| Formula | Symmetry | System | Functional | Remark | Result |
|---|---|---|---|---|---|
| CaRu<sub>2</sub>S<sub>6</sub> | P-31m, #162 | - | SOGGA | doubtful: it includes the strain energy of another functional's geometry | heat of formation -0.6 eV/atom |
| NdY<sub>3</sub>S<sub>6</sub> | P2<sub>1</sub>/m, #11 | (0 0 1) face, 10.6 Å slab | GGA-PBEsol | - | specific surface energy 0.9 J m⁻² |